DFT results

Nb2Cu (space group P63/mmc) (external pressure of 5 GPa) was studied in MACE-MPA-0 (machine-learned potential), where its volume per atom equals 15.8 Å³ per atom.